## triclinic C₁₆H₆AuCuF₁₀N₂ (P1, no. 1)
r2SCAN+rVV10 results
elastic stiffness constant C11: 19.5 GPa
elastic stiffness constant C12: 5.9 GPa
elastic stiffness constant C13: 8.6 GPa
elastic stiffness constant C22: 34.5 GPa
elastic stiffness constant C23: 16.5 GPa
elastic stiffness constant C33: 29.3 GPa

## monoclinic Al₂CaHLaMgO₁₃Si₃ (P2₁/m, no. 11)
DFT-r2SCAN results
ΔE(VB1–VB2): 0.00 eV

## rhombohedral Ca₂MnNpO₆ (R3̄, no. 148)
r2SCAN+U results
volume: 13.2 A^3/atom

## tetragonal GeMgRa (P4/nmm, no. 129)
DFT-r2SCAN results
unscreened plasma frequency: 1.11 eV
r.m.s. Fermi speed: 4.33 ×10⁵ m/s
interconnect figure of merit ρλ: 184 ×10⁻¹⁶ Ω m²
minimum plasma frequency: 0.72 eV
ωp,max: 1.27 eV
figure of merit ρλ along the optimal transport axis: 153 ×10⁻¹⁶ Ω m²

## monoclinic AgAu₂Cu₂Ga₂ (C2/m, no. 12)
DFT-r2SCAN results
nearest-neighbour Cu–Ga distance: 2.56 Å
nearest-neighbour Au–Ga distance: 2.67 Å
nearest-neighbour Ag–Ga distance: 2.82 Å

## monoclinic BaF₇Nb (P2₁/m, no. 11)
r2SCAN + spin-orbit coupling results
r2SCAN band gap with spin-orbit coupling: 5.44 eV

## ScMnRhPt (F-43m)
r2SCAN + spin-orbit coupling results
spin magnetization: 0.91 T

## K3NaSe4 (Immm)
r2SCAN+rVV10 results
electron m* (∥ b): 0.13 m_0
me*[100]: 2.0 m_0